Computed values

[r2SCAN] Sc6Rh5Pd (Immm): interband ε2 (3 eV) = 6.1, interband ε2 (5 eV) = 13
[r2SCAN] CaNiPaS4 (P21/m): interband ε2 (0.5 eV) = 0.87, interband ε2 (0.75 eV) = 6.7, interband ε2 (1 eV) = 9.1, interband ε2 (1.25 eV) = 9.6, interband ε2 (1.5 eV) = 11, interband ε2 (2 eV) = 10